Computed values

Compound; Space group; System; Method; Remark; Result
KEuHfNbO6; P42/mmc; -; SevenNet-0 (machine-learned potential); -; average volume per atom 13.8 Å³ per atom
ScBiO2S; I4mm; -; MACE-MPA-0 (machine-learned potential); -; softest optical mode frequency at q = 0 (negative if unstable) 33.61 1/cm
SnSi2C3; P63mc; -; DFT (PBEsol); without LO-TO splitting; highest Γ-point phonon frequency 909 1/cm
PtSSe; C2/m; under biaxial strain of -0.8% in the (001) plane; DFT (LDA); doubtful; density of states N(E) averaged over approximately E_F ± 0.2 eV 0.182 states/eV per atom